When the (11-20) ordered Cd0.8Zn0.2Se surface (R3m) (slab thickness = 4.2 Å) is calculated with optPBE-vdW, the ionization energy is 5.92 eV. When Ga_Zr in AlB2-type ZrB2 (1 of 8 replaced) is calculated with GGA-PBEsol, the substitution energy is 5.28 eV. When neutral Pd_Ca (10-fold site) in Ca3Pd2 (R-3) (30-atom supercell, Ca-rich conditions) is calculated with BEEF-vdW (remark: doubtful: it includes the strain energy of another functional's geometry), the defect formation energy is 2.20 eV. We ran HSE06 on AuAg2In (I4/mmm) and found that its density of states within about 0.4 eV of the Fermi level is 0.259 states/eV per atom.